First-principles data

| Crystal | Case | Theory | Remark | Forward barrier height [eV] |
|---|---|---|---|---|
| Si dangling bond with mixed back-bonding (two C, one N) near nitrided-SiO₂-covered 4H-SiC(11-20) | 0.6 Å into the 4H-SiC from interface 1, total charge 0, reaction: Si• + HCl → Si-Cl + H | RPBE | one path at one site in one model; the start is hardly a minimum; the reactants have a lower arrangement; not checked against measurements | 0.01 |